Calculated properties

| Compound | Case | Method | Remark | q_stable at EF = E_VBM of orthorhombic Hf0.5Zr0.5O2 [e] | Preferred charge state with EF at the bottom of the conduction band of orthorhombic Hf0.5Zr0.5O2 [e] |
|---|---|---|---|---|---|
| H interstitial defect in the vicinity of the orthorhombic Hf0.5Zr0.5O2(100)/a-SiO2 interface | 4.1 Å into the orthorhombic Hf0.5Zr0.5O2 from interface 1, bonded to 1 O at charge +1, bonded to 1 Hf + 1 Zr at charge -1 | HSE06 | one site in one model; shallow levels aren't counted | 1 | -1 |